Compound & Theory & E − E_start [eV] \\
\hline
Si: silicon with 2 B added and 1 Si removed, structure 14bc1b & PBEsol & 0.03 \\
HfO2: polar orthorhombic HfO2 with 3 Si and 1 H added, and 3 Hf removed, in charge state −1, structure b54c11 & r²SCAN & -2.32 \\